DFT results

According to r2SCAN meta-GGA, recoil-free γ-ray resonance absorption by antimony-121 in CuSbOS (P4/nmm, #129) has an isomer shift against InSb (Sb) of -8.54 mm/s, a quadrupole coupling (Sb) of 3.51 mm/s, a field gradient Vzz (Sb) of -8.00 ×10²¹ V/m² and a field gradient's asymmetry (Sb) of 0.00.
At the r2SCAN meta-GGA level, recoil-free γ-ray resonance absorption by antimony-121 in Sc2SbO (Pmmn, #59) shows an isomer shift against InSb (Sb) of 1.61 mm/s and a quadrupole coupling (Sb) of -0.11 mm/s.
According to r2SCAN meta-GGA, recoil-free γ-ray resonance absorption by antimony-121 in CoPtSbO6 (P42nm, #102) has an isomer shift against InSb (Sb) of 7.14 mm/s, a quadrupole coupling (Sb) of -2.51 mm/s, a field gradient Vzz (Sb) of 5.73 ×10²¹ V/m² and a field gradient's asymmetry (Sb) of 0.67.
According to r2SCAN meta-GGA, recoil-free γ-ray resonance absorption by antimony-121 in Sc4GeC2Sb (P-6m2, #187) has an isomer shift against InSb (Sb) of -0.82 mm/s, a quadrupole coupling (Sb) of 15.68 mm/s, a field gradient Vzz (Sb) of -35.8 ×10²¹ V/m² and a field gradient's asymmetry (Sb) of 0.00.
According to r2SCAN+rVV10, the 121Sb Mössbauer spectrum of KZnSb (P63/mmc) has an isomer shift against InSb (Sb) of 1.39 mm/s, a quadrupole coupling (Sb) of 4.93 mm/s, a field gradient Vzz (Sb) of -11.3 ×10²¹ V/m² and a field gradient's asymmetry (Sb) of 0.00.
According to r2SCAN meta-GGA, recoil-free γ-ray resonance absorption by antimony-121 in NiSbBO5 (C2/c, #15) has an isomer shift against InSb (Sb) of 8.53 mm/s, a quadrupole coupling (Sb) of 2.45 mm/s, a field gradient Vzz (Sb) of 5.59 ×10²¹ V/m² and a field gradient's asymmetry (Sb) of 0.99.
According to r2SCAN+rVV10, recoil-free γ-ray resonance absorption by antimony-121 in TlGeSbSe3 (P21/m, #11) has an isomer shift against InSb (Sb) of -7.85 mm/s, a quadrupole coupling (Sb) of 1.34 mm/s, a field gradient Vzz (Sb) of -3.06 ×10²¹ V/m² and a field gradient's asymmetry (Sb) of 0.77.
At the r2SCAN meta-GGA level, recoil-free γ-ray resonance absorption by antimony-121 in ZnSbF5 (C2/c, #15) shows an isomer shift against InSb (Sb) of -7.35 mm/s, a quadrupole coupling (Sb) of 11.02 mm/s, a field gradient Vzz (Sb) of -25.1 ×10²¹ V/m² and a field gradient's asymmetry (Sb) of 0.54.
According to r2SCAN meta-GGA, recoil-free γ-ray resonance absorption by antimony-121 in MgSbF6 (R-3, #148) has an isomer shift against InSb (Sb) of -2.72 mm/s, a quadrupole coupling (Sb) of 0.45 mm/s, a field gradient Vzz (Sb) of -1.03 ×10²¹ V/m² and a field gradient's asymmetry (Sb) of 0.02.
According to r2SCAN+rVV10, the 121Sb Mössbauer spectrum of Cs5SbO (Immm) has an isomer shift against InSb (Sb) of 0.68 mm/s, a quadrupole coupling (Sb) of -4.05 mm/s, a field gradient Vzz (Sb) of 9.24 ×10²¹ V/m² and a field gradient's asymmetry (Sb) of 0.40.
At the r2SCAN meta-GGA level, recoil-free γ-ray resonance absorption by antimony-121 in Rh4GaSb (Cmcm, #63) shows an isomer shift against InSb (Sb) of 2.35 mm/s, a quadrupole coupling (Sb) of -8.54 mm/s, a field gradient Vzz (Sb) of 19.5 ×10²¹ V/m² and a field gradient's asymmetry (Sb) of 0.27.
At the r2SCAN+rVV10 level, recoil-free γ-ray resonance absorption by antimony-121 in Sc2SbTe (R3m, #160) shows an isomer shift against InSb (Sb) of 1.40 mm/s, a quadrupole coupling (Sb) of -1.00 mm/s, a field gradient Vzz (Sb) of 2.29 ×10²¹ V/m² and a field gradient's asymmetry (Sb) of 0.00.